When barium selenite (P21/m) is calculated with GGA-PBEsol, the total (electronic + ionic) dielectric constant is 10.6. When InPbSi (P63/mmc) (pressurized to 1.5 GPa) is calculated with SCAN, the D(E) averaged from about 0.2 eV below to about 0.2 eV above E_F is 0.401 states/eV per atom. When ordered Mg0.5Zn0.5O (P3m1) is calculated with HSE06@PBE, the computed bandgap energy is 3.73 eV. As measured, Mg0.5Zn0.5O (alloy) has a band gap of 4.5 eV (film, metastable solid solution). When Ge3SiO8 (C2) (+2% uniaxial strain along [100]) is calculated with GLLB-SC, the computed bandgap energy is 6.55 eV. We ran GFN1-xTB (tight binding) on zinc-blende SiGe (F-43m) and found that its G_VRH is 38.81 GPa, its E_VRH is 99.55 GPa and its total-energy difference E − E_P63mc is -3.36 meV/atom. We ran GGA-PBE on LaPd2As2 (I4/mmm) and found that its mean atomic volume is 19.9 Å^3/atom. We ran GGA-PBEsol on a sheet of AuGaSeTe (remark: doubtful) and found that its vacuum work function is 4.72 eV. When Fe3CoPt3Ni5 (Pmmm) (shear strain of +1.5% between the [001] and [100] directions) is calculated with GGA-PBE, the computed bandgap energy is 0.00 eV.